First-principles data

Calculations on the (0001) facet of Mn$_{4}$B$_{2}$S$_{6}$O$_{25}$ [P$\bar{3}$, no. 147] (Mn-terminated, with 3 O beneath, from the bulk band edges) with HSE06 hybrid DFT yield an electron affinity χ of 0.2 eV. Calculations on vanadium replacing tin in MgHgSn$_{2}$P$_{4}$ [I$\bar{4}$, no. 82] (Wyckoff position 2d (0, 0.5, 0.75)) with r2SCAN+rVV10 with HSE06 band edges yield a N$_{unpaired}$ (q = +1) of 0.00, a N$_{unpaired}$ (q = 0) of 1 and a N$_{unpaired}$ (q = -1) of 2. Calculations on magnesium replacing aluminum (MgAl) in InAl$_{4}$Sb$_{5}$ [Imm2, no. 44] (Wyckoff position 4d (0, 0.2, 0.0)) with HSE06 hybrid DFT yield a transition level ε(0/−1) measured from the VBM of 0.03 eV and a transition level ε(0/−1) measured down from the CBM of 1.57 eV. Calculations on Li on Ga's site next to Si on Ga's site in beta-Ga2O3 [C2/m] with r2SCAN meta-GGA yield a lowest energy found relative to the nearest-neighbour configuration for defects 4.47 Å apart in charge state -1 of 0.34 eV. With HSE06 hybrid DFT, we obtain for nitrogen replacing tellurium (NTe) in Cu$_{2}$Al$_{2}$Te$_{3}$Se [C2, no. 5] (4c site (0.25, 0.74, 0.76)) a transition level ε(0/−1) measured from the VBM of 0.06 eV and a transition level ε(0/−1) measured down from the CBM of 1.99 eV. Calculations on As in dilute solid solution in HfMn$_{6}$Ge$_{6}$ [P6/mmm, no. 191] with r2SCAN meta-GGA (remark: it replaces Ge; with a chemical potential of 0.0 eV for the replaced atom) yield an enthalpy of dissolution of the solute from its elemental form of -0.16 eV. Calculations on W vacancy in YWN3 [P21/m] with r2SCAN with HSE06 band edges yield a N$_{unpaired}$ (q = +4) of 0.00, a N$_{unpaired}$ (q = +2) of 0.00, a N$_{unpaired}$ (q = +1) of 1, a N$_{unpaired}$ (q = 0) of 0.00 and a N$_{unpaired}$ (q = -1) of 1. Calculations on interstitial F next to interstitial F in alpha-quartz SiO2 [P3221] with r2SCAN meta-GGA yield a metastable transition level ε(−1/−2) measured from the VBM of 2.43 eV.